Computed values

Crystal  Space group  System  Method  Remark  Result
AgIn₃Se₅  P1, triclinic  -  r²SCAN+rVV10  -  mean atomic volume 27.9 A^3/atom
PbTi2O6  C2/m  -  r²SCAN  -  ionisation energy of a hydrogen-like donor 12.6 meV; orbit radius of a donor electron in the hydrogenic model 17.9 angstrom; static dielectric constant for point-charge screening 31.4
Al₈LaSr₃  R3m, rhombohedral  -  r²SCAN  -  heat of formation -0.35 eV per atom
MgNiO₃  P3̄1c, trigonal  -  r²SCAN+U+rVV10  -  heat of formation -1.64 eV per atom
Ag7Mo4O16  R-3m  -  r²SCAN  -  heat of formation -1.32 eV per atom
Ba₂MgO₉SrTa₂(213̄0) surface  P6₃/mmc, hexagonal  -  r²SCAN  perhaps lowered by a distortion  surface energy σ 1.12 J/m²
AlAs  P42/mnm  -  r²SCAN+rVV10  -  ionisation energy of a hydrogen-like donor 44.1 meV; orbit radius of a donor electron in the hydrogenic model 16.5 angstrom; static dielectric constant for point-charge screening 9.9
Be₄S₃Se  P6₃mc, hexagonal  -  HSE  -  mean atomic volume 15.0 A^3/atom
MgHfBr6  P-31c  -  r²SCAN+rVV10  -  heat of formation -1.64 eV per atom
Pt2Sb  Pnma  (110) surface  r²SCAN  -  surface energy σ 0.50 J/m²
V4CdC2  P-3m1  face: (1 0 5)  r²SCAN  -  average surface energy of the equilibrium crystal shape 1.14 J/m²; largest {hkl} Wulff area fraction 63 %; flatness of the Wulff construction 3.73; elongation of the equilibrium crystal shape 1; Wulff shape sphericity Ψ 0.66; formation energy ΔEf for a 5 nm crystallite -0.294 eV per atom
Sn5Sb2Te2  P-3m1  -  r²SCAN+rVV10  -  mean atomic volume 30.3 A^3/atom
Ag₂₄Li₈Po₅  P3̄, trigonal  -  r²SCAN  with spin-orbit coupling  E_hull (compound itself excluded from the hull) 31 meV/atom
GeWO5  P4/n  (001) surface  r²SCAN+U+rVV10  -  surface energy σ 0.52 J/m²
BaHfF₆ (barium hexafluorohafnate)  R3̄, rhombohedral  -  r²SCAN  -  magnetic moment 0.00 Bohr magnetons per atom
CdHf₂HgO₆  R3, rhombohedral  -  HSE  -  calculated bandgap energy 3.44 eV